According to non-SCC DFTB (tight binding), SiO2 [I41/amd] (started as anatase) has an energy relative to the I41/amd structure of 303.9 meV/atom. According to EAM (force field), AuAg [Pm-3m] has an energy relative to the I41/amd structure of 59.65 meV/atom.